First-principles data

CaSn₄Te₅ (Immm, orthorhombic), temperature: 300 by r2SCAN+rVV10 -> c-axis lattice thermal conductivity at 300 K from the Boltzmann transport equation with r2SCAN 0.87 W/(m K)
Mg2InSbN4 (Pc), temperature: 300 by DFT-r2SCAN -> c-axis lattice thermal conductivity at 300 K from the Boltzmann transport equation with r2SCAN 41.82 W/(m K)